At the PBEsol on r2SCAN+rVV10 geometries level, rutile TiO<sub>2</sub> with 2 Ti replaced by Al and 1 oxygen vacancy in a supercell of 8 formula units (lowest-energy configuration found, (100) film under -2% biaxial strain, space group P1, ideal rutile axes) (remark: not checked against measurements) shows an average Born effective charge of Al along the a axis of 3.49 e, an average Al Born charge Z* parallel to b of 3.34 e, an average dynamical effective charge of aluminum in the c direction of 3.50 e, an average Born effective charge of Ti along the a axis of 5.34 e, an average Ti Born charge Z* parallel to b of 5.06 e and an average dynamical effective charge of titanium in the c direction of 6.42 e.